Simulation summary

## LiMnF5 in Pmmn, #59
r²SCAN+rVV10 results
V/N: 11.9 Å3/atom

## Ba5(O2)4(OH)2 in P1
r²SCAN results
formation energy per atom: -2.03 eV per atom